TASK run on V_O with added H near the a-HfO2/a-SiO2 interface, d_int = 5.5 Å (in a-HfO2, from interface #1) (remark: one site in one model; a metastable level in HSE06; the passivant doesn't stay bonded at the defect; the same calculation in HSE06 missed its lab check) finished: trap energy ET − EV for the +3/+2 transition, with respect to the a-HfO2 valence band = 3.76 eV, trap energy ET − EV for the +2/+1 transition, with respect to the a-HfO2 valence band = 0.80 eV